| Crystal | System | Functional | Remark | Result |
|---|---|---|---|---|
| aqueous cleavage of the Si-O bond of Si(CH=CH2)(OH)2-OSiH3 (a cluster model of a low-k film or a silane's monolayer) by H3PO4 | associative pathway, 3 additional explicit waters, etchant concentration 1 mol/L | LC-ωPBE-D3(BJ)/SMD//B3LYP-D4 | this method missed its lab check; in ωB97M-V/SMD it lies below a neighboring minimum, so is no barrier from that side | ΔG(separated reactants → Si-O cleavage TS3) at 25 °C 68.4 kJ/mol |
| breaking of the Si-O bond in a cluster model of SiO<sub>2</sub>, Si(OSiH<sub>3</sub>)(OH)<sub>2</sub>-OH, on reaction with HF in the aqueous phase | associative pathway, 3 additional explicit waters, etchant concentration 1 mol/L | DLPNO-CCSD(T)/CBS//B3LYP-D4 plus ωB97M-V/SMD solvation | this method missed its lab check | ΔG(separated reactants → Si-O cleavage TS3) at 25 °C 30.1 kJ/mol; ΔG of the product complex vs. separated reactants (25 °C) -5.2 kJ/mol |